DFT results

CaPd6Bi (space group P4/mmm); DFT-r2SCAN; ε2^inter(0.5 eV): 28; ε2^inter(0.75 eV): 33; ε2^inter(1 eV): 29; ε2^inter(1.25 eV): 31; ε2^inter(1.5 eV): 41; ε2^inter(2 eV): 23
Sc6BiP2Te3 (space group C2/m); DFT-r2SCAN; unscreened intraband plasma energy: 2.26 eV; smallest principal Drude plasma energy ħω_p: 1.67 eV; energy of the lowest-lying plasmon: 16.68 eV; fraction of incident sunlight absorbed by an opaque specimen: 60 %; fraction of daylight transmitted by a 10-nm-thick film: 41 %; width of the hyperbolic region: 0.22 eV